Simulation summary

Within MACE-MPA-0 (machine-learned potential), a neutral Al-on-Ba antisite in BaAu2GaAl [I-4m2] (25-atom cell, from the pure elements) is found to have an energy of formation of 2.58 eV.

Within DFT (r2SCAN), a neutral N vacancy defect (Vac_N) (site 2 of 3) in trigonal Nb4Ta4CN3 [No. 156] (48 atoms per supercell, pure elements as reference) is found to have an energy of formation of 3.23 eV.

Within hybrid DFT (HSE06), a neutral Ge vacancy defect (Vac_Ge) (site 7 of 11) in orthorhombic SnGe15 [No. 38] (32-atom supercell, Sn-rich conditions) (remark: doubtful: it includes the strain energy of another functional's geometry) is found to have an energy of formation of 2.14 eV.

Within hybrid DFT (HSE06), a neutral Sc-on-Pt antisite (5-fold site) in Sc2Pt3CuSi4 [P-4m2] (40-atom cell, from the pure elements) (remark: doubtful: it includes the strain energy of another functional's geometry) is found to have an energy of formation of 3.41 eV.

Within SOGGA, a neutral F vacancy defect (Vac_F) in trigonal PbAgCsF6 [No. 149] (27 atoms per supercell, pure elements as reference) (remark: doubtful: it includes the strain energy of another functional's geometry) is found to have an energy of formation of 2.58 eV.

Within vdW-DF3-opt2, a neutral Ti-on-Hf antisite (Ti_Hf) (site 1 of 3) in triclinic Ti2Hf5C7 [No. 2] (42 atoms per supercell, pure elements as reference) (remark: doubtful: it includes the strain energy of another functional's geometry) is found to have an energy of formation of 0.47 eV.

Within GAM, a neutral In vacancy defect (Vac_In) (next to 3 As and 1 P) in rhombohedral Ga4In3P4As3 [No. 160] (42 atoms per supercell, pure elements as reference) (remark: doubtful: it includes the strain energy of another functional's geometry) is found to have an energy of formation of 1.78 eV.

Within r2SCAN+rVV10, a neutral As vacancy defect (Vac_As) in tetragonal ScSrAs [No. 129] (48 atoms per supercell, pure elements as reference) is found to have an energy of formation of 4.24 eV.

Within rVV10, a neutral Ge-on-Se antisite (Ge_Se) in monoclinic PtGeS2Se [No. 12] (30 atoms per supercell, pure elements as reference) is found to have an energy of formation of 1.34 eV.

Within PET-OMat-S (machine-learned potential), a neutral Pd-on-Ga antisite (Pd_Ga) in cubic Ga2PdRu [No. 225] (32 atoms per supercell, pure elements as reference) is found to have an energy of formation of 0.45 eV.

A neutral Au vacancy defect (Vac_Au) (site 2 of 2) in monoclinic AuKCl4 [No. 14] (24 atoms per supercell, pure elements as reference) was studied in PET-OMat-S (machine-learned potential), where its energy of formation equals 2.41 eV.

Within DFT-PBEsol, a neutral Zr-on-Cr antisite (Zr_Cr) in rhombohedral CrTi2Zr2N5 [No. 160] (40 atoms per supercell, pure elements as reference) is found to have an energy of formation of -2.12 eV.

A neutral Zn vacancy defect (Vac_Zn) in cubic SnZnCa [No. 216] (24 atoms per supercell, pure elements as reference) was studied in SevenNet-0 (machine-learned potential), where its energy of formation equals 0.48 eV.

Within hybrid DFT (HSE06), a neutral Zn-on-Sb antisite (Zn_Sb) in tetragonal ZnSrSbF [No. 129] (32 atoms per supercell, pure elements as reference) (remark: doubtful: it includes the strain energy of another functional's geometry) is found to have an energy of formation of 2.48 eV.

A neutral Bi vacancy defect (Vac_Bi) (site 1 of 3) in triclinic Bi4MgO8 [No. 2] (26 atoms per supercell, pure elements as reference) was studied in DFT (LDA), where its energy of formation equals 6.06 eV.

A neutral Mg vacancy defect (Vac_Mg) (site 2 of 3) in monoclinic In6Mg6Sr [No. 12] (26 atoms per supercell, pure elements as reference) was studied in DFT (r2SCAN) (remark: doubtful), where its energy of formation equals 0.71 eV.

Within DFT (r2SCAN), a neutral vanadium vacancy defect (Va_V) in cubic GaPtV6 [No. 200] (32 atoms per supercell, pure elements as reference) is found to have an energy of formation of 2.51 eV.

Within r2SCAN+D3(BJ)-ATM, a neutral B interstitial in Mg4Pt5Cu [P4/mmm] (40-atom cell, from the pure elements) (remark: doubtful: it includes the strain energy of another functional's geometry) is found to have an energy of formation of 0.96 eV.

A neutral La-on-Al antisite (4-fold site) in La2Pt4Al3Sn [P-4m2] (30-atom cell, from the pure elements) was studied in DFT (r2SCAN), where its energy of formation equals 0.82 eV.

A neutral Ag vacancy in ScPd9Ag2 [P4/mmm] (24-atom cell, from the pure elements) was studied in DFT-PBEsol, where its energy of formation equals 1.62 eV.

A neutral Ga vacancy in BaZnGa [P-6m2] (24-atom cell, from the pure elements) was studied in WC (remark: doubtful: it includes the strain energy of another functional's geometry), where its energy of formation equals 1.73 eV.

Within OFR2, a neutral C vacancy defect (Vac_C) (site 1 of 5) in trigonal Mo2TiSi2C5 [No. 156] (40 atoms per supercell, pure elements as reference) (remark: doubtful: it includes the strain energy of another functional's geometry) is found to have an energy of formation of 0.93 eV.

Within DFT-PBEsol, a neutral Ga-on-Mg antisite (Ga_Mg) in tetragonal Ga2Ir4ScMg [No. 123] (32 atoms per supercell, pure elements as reference) is found to have an energy of formation of -0.45 eV.

A neutral Hg vacancy (site 3 of 5) in MgHg5SeTe5 [P1] (36-atom cell, from the pure elements) was studied in r2SCAN+D3(BJ)-ATM, where its energy of formation equals 1.69 eV.

Within hybrid DFT (HSE06), a neutral Ta vacancy in TaMo4 [I4/mmm] (25-atom cell, Ta-rich) (remark: doubtful: it includes the strain energy of another functional's geometry) is found to have an energy of formation of 5.50 eV.

A neutral In-on-La antisite (In_La) (10-fold site) in rhombohedral InZn2La4 [No. 166] (28 atoms per supercell, pure elements as reference) was studied in DFT-PBEsol, where its energy of formation equals 0.09 eV.

A neutral Li interstitial (Li_i) in orthorhombic ZnCd7S8 [No. 44] (32 atoms per supercell, pure elements as reference) was studied in DFT (r2SCAN), where its energy of formation equals -0.51 eV.

Within TM, a neutral H interstitial (H_i) in monoclinic Zn2Cd3MgO6 [No. 8] (24 atoms per supercell, pure elements as reference) (remark: doubtful: it includes the strain energy of another functional's geometry) is found to have an energy of formation of 0.11 eV.

Within DFT-PBEsol, a neutral As vacancy defect (Vac_As) in monoclinic ScNaAs2O7 [No. 5] (33 atoms per supercell, pure elements as reference) is found to have an energy of formation of 8.41 eV.

Within DFT-PBEsol, a neutral Fe vacancy defect (Vac_Fe) (site 1 of 3) in tetragonal CoFe3 [No. 129] (32-atom supercell, Co-rich conditions) is found to have an energy of formation of 2.25 eV.

A neutral Zn-on-Pt antisite (Zn_Pt) (8-fold site) in tetragonal InZn4Pt3La2 [No. 115] (30 atoms per supercell, pure elements as reference) was studied in N12 (remark: doubtful: it includes the strain energy of another functional's geometry), where its energy of formation equals 0.85 eV.

Within DFT (r2SCAN), a neutral P-on-Sb antisite (site 2 of 4) in GaAl2PSb2 [P1] (24-atom cell, from the pure elements) is found to have an energy of formation of -0.81 eV.